Computed values

AcH2F6 (#12) was studied in r2SCAN meta-GGA, where its E_VBM − E_VBM(opposite spin) equals 0.23 eV. Within r2SCAN meta-GGA, KGd(SO4)2·H2O (#14) is found to have an E_VBM − E_VBM(opposite spin) of 0.01 eV. Within r2SCAN+rVV10, GdBr2F (#194) is found to have an E_VBM − E_VBM(opposite spin) of 0.03 eV. YbYAl6B8O24 (#155) was studied in r2SCAN meta-GGA, where its E_VBM − E_VBM(opposite spin) equals 0.00 eV. the sodium iron fluoride Na6FeF8 (#71) was studied in r2SCAN+U, where its E_VBM − E_VBM(opposite spin) equals 1.69 eV. Within r2SCAN+U, the lithium magnesium iron fluoride Li2MgFeF6 (#1) is found to have an E_VBM − E_VBM(opposite spin) of 1.91 eV. Na3AlF7 (P-1) was studied in r2SCAN meta-GGA, where its E_VBM − E_VBM(opposite spin) equals 0.01 eV. YbRbP4O12 (#14) was studied in r2SCAN meta-GGA, where its E_VBM − E_VBM(opposite spin) equals 0.21 eV.